Crystal & Space group & System & Functional & Calculated band gap [eV] \\
\hline
trigonal CdHgTe2 & P3m1 & at 4 gigapascals & HSE06 & 0.68 \\
cubic Pd3Cd7 & Im-3m & at the lattice parameters of Pd3Ga7 & r²SCAN & 0.00 \\
Pb2ZrSnO6 & Amm2 & at 3 GPa & r²SCAN & 3.13 \\
triclinic In3As2Sb & P1 & +2.25% biaxial (010) strain at constant perpendicular cell length & HSEsol & 0.00 \\